Calculated properties

At the r2SCAN molecular dynamics level, one impact of a neutral 14.3 eV Xe atom on bare Pt(111) surface (incident at 45° from the normal, on a line that passes 1.53 Å from Pt at the top and 1.54 Å from Pt at the top, slab at 0 K) (remark: not checked against measurements; one trajectory, not a mean) shows an outgoing kinetic energy of the scattered xenon projectile of 8.48 eV, a final-to-initial energy ratio of scattered Xe of 59.3 %, a final polar angle of the scattered Xe atom relative to the surface normal of 57 degrees and a change in flight direction of the Xe projectile on reflection of 79 degrees.